First-principles data

rev-vdW-DF2 run on a bilayer of ZrSSe (Se-Zr-S from the bottom) on PtSe2 sliding from AbC AcB to AbC BaC stacking, sites lettered from the bottom, anions in capitals, strained to a common lattice (remark: not checked against measurements) finished: lattice constant = 3.713 Å, change in the electrostatic potential offset (upper vacuum plateau minus lower) = -162.7 mV, half the magnitude of the change in 2D out-of-plane polarization on switching = 0.720 pC/m
r²SCAN run on Al-doped CdTe (F-43m, 2.3×10²⁰ cm⁻³, 1.56% of Cd sites substituted), neutral dopant repeated periodically, cell clamped at the dopant-free r2SCAN+rVV10 lattice, SO coupling ignored (remark: not checked against measurements) finished: electron–dopant scattering potential (rms matrix element × cell volume) for states 0.42 Å⁻¹ apart and 0.82 eV from the band edge = 160 eV Å³
rev-vdW-DF2 run on Zr substituting for one Ta atom at a depth of 4.2 Å in Si-terminated TaSi2(10-12) finished: height of Zr relative to the top atomic plane of the clean surface = -4.13 Å, Zr displacement from the ideal lattice site = 0.02 Å, shortest Zr–Si distance = 2.65 Å, shortest Zr–Ta distance = 3.19 Å, Bader effective charge of Zr = 1.19 e, largest shift in a host atom's position = 0.06 Å
r2SCAN+rVV10//rev-vdW-DF2 run on reaction Rh(CH2CHCHCH2)(Cp)* → Rh(cyclo[CCHCHCHCH])(CH2CHCHCH2)* + H* on Rh(211) precovered with 11.2 H per nm², cell cross-section 1.78 nm^2 (remark: the same calculation in rev-vdW-DF2 missed its lab check on clean surfaces' barriers; the slab's lower magnetic state isn't used; it binds differently on the clean surface) finished: ΔE_TS relative to the clean surface (gas-phase reference for both) = 0.94 eV
r²SCAN run on C (Fd-3m), Sn on C's site next to a vacancy of C, in its lowest form at each charge finished: relaxation volume at charge -2, Fermi level at the top of the valence band = 11.6 Å^3, relaxation volume at charge -2, Fermi level at the bottom of the conduction band = 9.9 Å^3, formation energy shift per percent of tensile biaxial (001) strain, q = -2, at E_F = E_V = -581 meV/%, minimum ∂E_form/∂ε over orientations, uniaxial tension along [110] with lateral relaxation, charge state -2, Fermi level at E_v = -444 meV/%, strain coefficient of the formation energy (tension positive) for uniaxial loading along [110] with free lateral relaxation, most positive over orientations, charge -2, Fermi level at E_V = -130 meV/%
PBEsol ΔSCF on r2SCAN+rVV10 geometries run on pristine TiN (100) facet, C atom (in C9H24N3Zr; bonded to 2 H, N and C; C-N 1.45 Å, C-C 1.53 Å; one of 2 alike) of the adsorbed product of the step Zr(NEtMe)4 → Zr(NEtMe)3* + NEtMe*, coverage = 0.86/nm2 (remark: not checked against measurements; the product may have lower forms; the hole is probably overscreened in this small cell) finished: core-level C 1s binding-energy shift (relative to C bonded to 2 H, N and C in gaseous Zr(NEtMe)4, after adding the adsorbate-free surface's work function) = -1.44 eV
CCSD(T)//ωB97X-D3(BJ) run on gas-phase dissociative ionization e⁻ + Co(NMe2) → Co + NMe2⁺ (rearranged) + 2 e⁻ (remark: not checked against measurements; a ground state's spin is unsure) finished: thermodynamic threshold energy at 0 K = 8.36 eV
GGA-PBEsol run on α-cristobalite SiO2(101) slab bearing 4.9 single silanols (≡Si-OH) per square nanometer of surface, band of the symmetric C-H stretch of CH3 bonded to C (mixed with the symmetric C-H stretch of CH2 bonded to C and N; 2 modes per cell) at the reacting site after the step O-H* + SiMe3(NEt2) → O-SiMe2(NEt2)* + CH4, supercell cross-section 1.6 nm² (remark: the product may have lower forms) finished: mean length of the bonds involved in the stretch = 1.103 Å